Within r2SCAN, SmBN2 (R-3c) (remark: 4f levels left out) is found to have a computed band gap of 2.69 eV.
Ag11ScRuO16P3 (P1) was studied in HSE06, where its computed band gap equals 1.87 eV.
Within r2SCAN, HoLiS2 (R-3m) (remark: 4f levels left out) is found to have a computed band gap of 2.36 eV.
Within HSE06, Sc3GeN2 (P63/mmc) is found to have a computed band gap of 0.00 eV.